DFT results

Ni (nickel) (Fm$\bar{3}$m), 1/2⟨110⟩ edge dislocation with an F interstitial, dislocation with b = 1/2⟨110⟩ lying along ⟨112⟩ in the (111) slip plane, defect–image distance 8.7 Å along the line
functional: RPBE
distance from F to its nearest atom (in the bulk): 1.9 Å
Löwdin charge of F (in the bulk): -0.56 e
Hirshfeld moment of F (in the bulk): 0.09 μB

W (wolfram) (Im$\bar{3}$m), interstitial fluorine atom at the 71° 1/2⟨111⟩ dislocation (mixed character), dislocation with b = 1/2⟨111⟩ lying along ⟨111⟩ in the (110) slip plane, defect–image distance 8.2 Å along the line
functional: DFT (PBEsol)
distance from F to its nearest atom (in the bulk): 2 Å
Löwdin charge of F (in the bulk): -0.26 e